[PBEsol] fluorite-type PbO2: ΔE_f = -0.84 eV per atom [measured: PbO2 (plattnerite, P42/mnm): formation enthalpy = -277.4 kJ/mol (298.15 K)]
[r2SCAN+rVV10] In2Ga3Al3As8 in P3m1 (remark: doubtful: it includes the strain energy of another functional's geometry): ΔE_f = -0.45 eV per atom
[LDA] WTe2 in P63mc (remark: doubtful: it includes the strain energy of another functional's geometry): ΔE_f = 0.09 eV per atom [measured: WTe2 (Pmn21): formation enthalpy = -38 kJ/mol, or -0.131 eV/atom (single crystal, 298.15 K, fluorine combustion calorimetry)]
[PBEsol] Ni4HfSi3 in Cmm2: ΔE_f = -0.46 eV per atom